When Sc₂In₂YN₅ in No. 166 is calculated with LDA, the theoretical bandgap energy is 0.58 eV.

When ordered In₀.₅Ga₀.₂₅Al₀.₂₅Se in No. 5 (+4.5% biaxial strain in the (001) plane) is calculated with r2SCAN, the theoretical bandgap energy is 1.59 eV.

We ran r²SCAN+D3(BJ)-ATM+SOC on Nb₂GaC MAX phase (+1.5% biaxial strain in the (0001) plane) and found that its theoretical bandgap energy is 0.00 eV.

When Ge₂Si in No. 164 (-0.75% biaxial strain in the (0001) plane) is calculated with HSE06, the theoretical bandgap energy is 0.94 eV.

We ran HSE06 on ordered Cd₀.₆Hg₀.₄S₀.₈Se₀.₂ in No. 160 and found that its theoretical bandgap energy is 1.01 eV.

When Sc₂In₃AlN₆ in No. 12 is calculated with HSE06, the theoretical bandgap energy is 2.95 eV.

Experiment gives unstrained BeTe (F-43m) a band gap of 2.8 eV (indirect). We ran GW (G0W0 from r²SCAN) on wurtzite BeTe in No. 186 (+0.75% biaxial strain in the (11-20) plane) and found that its theoretical bandgap energy is 3.22 eV.

Experimentally, unstrained CdSnAs2 (chalcopyrite, I-42d) has a band gap of 0.26 eV (0 K). We ran HSE06 on chalcopyrite CdSnAs₂ (+3% uniaxial strain along [110], other dimensions held) and found that its theoretical bandgap energy is 0.15 eV.

We ran HSE06 on LaAlPAs in No. 8 and found that its theoretical bandgap energy is 0.60 eV.

When Ti4Ni4In2BiSb in I-4 (-1.5% biaxial strain in the (001) plane) is calculated with r2SCAN, the theoretical bandgap energy is 0.49 eV.

When ZnSc₂In in No. 47 is calculated with HSE06, the theoretical bandgap energy is 0.00 eV.

We ran evGW0@PBEsol on Al₆TeO₁₂ in No. 148 and found that its theoretical bandgap energy is 6.42 eV.